Simulation summary

1. hydrogen-occupied oxygen vacancy (one H) in amorphous InGaZnO4, EF at the CBM, chemical potentials referenced to ½O2 and ½H2: HSE06 hybrid DFT (remark: a learned potential made the glass; not checked against measurements; some of its traps are shallow in r2SCAN, and may ionise in a larger cell) standard deviation over sites of the formation energy (charge -1) 0.46 eV